DFT results

Within rVV10, SnGeTe2 in Pmc21 is found to have a computed smallest direct gap of 0.477 eV.
Within hybrid DFT (HSE06), the (001) surface of ZnO2 in Pa-3 (7.3 Å film) is found to have a computed smallest direct gap of 4.032 eV.
Within hybrid DFT (HSE06), MgRbSbBr6 in #149 is found to have a computed smallest direct gap of 3.826 eV.
The (001) surface of CoGeTe in Pbca (11.0 Å film) was studied in DFT (PBEsol) (remark: doubtful: the gap is so narrow that the bands may be crossed or inverted), where its computed smallest direct gap equals 0.187 eV. As measured, bulk CoGeTe (orthorhombic, Pbca) has a band gap of 0.6 eV (approximate).